zinc selenide (space group P6_222) | perturbation theory (r2SCAN) | ε∞ used in AMSET: 8.3